Calculated properties

ScAlCO (space group P63mc), Sc vacancy; r2SCAN with HSE06 band edges (remark: further charges may be stable); no. of unpaired electrons for defect charge +3: 0.00; no. of unpaired electrons for defect charge -2: 1; no. of unpaired electrons for defect charge -3: 0.00
(100)-oriented ScSi surface (space group Pnma, no. 62), top layer Sc, then Si; r²SCAN; isotropic part of the surface stress tensor (positive for tension): 0.1 N/m
HfZrO4 (space group Pc, no. 7), substitutional Mg impurity at the Hf site complexed with a substitutional Y impurity at the Zr site, long-range-ordered alloy; HSE; spin magnetic moment in the -1 charge state: 0 μ_B; spin magnetic moment in the -3 charge state: 0 μ_B
Ag3PS4 (space group Pmn21, no. 31), substitutional Ni impurity at the Ag site, Wyckoff site 4b, x = 0.22, y = 0.3, z = 0.45; r2SCAN with HSE06 band edges; zero-phonon transition energy for electron capture by the q = +1 defect: 1.57 eV; Franck–Condon shift for electron capture at charge +1: 0.18 eV; avg. phonon energy (e⁻ capture at q = +1): 37 meV; Huang–Rhys factor (lower bound) for electron capture in the +1 charge state: 4.9; classical electron capture barrier ΔEb (initial charge +1): 2.65 eV; vertical emission energy for radiative electron capture by the +1 state: 1.39 eV